Computed values

## 4H-CSi, B_C–F_i pair, 4H polytype, charge -1, spin 1/2, on the quasi-cubic site of C, about Cs symmetry, nucleus: C with 4 Si at 1.87 to 1.89 Å, 3.02 Å from the atom with the most spin, mean of 2 alike
HSE06 results
remark: this charge is never the stable one
principal ¹³C hyperfine value (smallest in size): 8.33 MHz
principal ¹³C hyperfine value (middle in size): 8.40 MHz
principal ¹³C hyperfine value (largest in size): 18.6 MHz
core-polarization part of the isotropic ¹³C hyperfine coupling: -3.22 MHz